First-principles data

| crystal | space group | system | functional | ΔEf [eV/atom] |
|---|---|---|---|---|
| Cs2Se | Pnma | started as Pnma | PBEsol | -1.1 |